amorphous-phase InGaZnO₄, reaction In-O + H2 → In-H + H-O of one molecule with one In-O bond, product configuration, at one 2.09 Å In–O bond chosen for a low transition state, attacked In bonded to 5 O, leaving O bonded to 1 Zn and 2 In at 93° and 132° to it
functional: r2SCAN+rVV10
remark: a learned potential made the glass; other bonds change too; reducing the cations instead may be far more favourable
Bader charge on the attacked In atom: 1.76 e
leaving O Bader charge: -1.28 e
AIM charge on the attacking hydrogen atom from the reactant molecule: -0.36 e
partial charge (Bader) on the transferred H: 0.59 e